{"compound": "tetragonal Ga3Co4Ta", "space_group": "I4/mmm", "method": "r²SCAN+SOC", "magnetization M [μ_B/atom]": 0.3}
{"compound": "orthorhombic Ni3Sb2", "space_group": "Ibam", "system": "+1% isotropic strain within the (001) plane", "method": "DFT-PBEsol", "V/N [A^3/atom]": 16}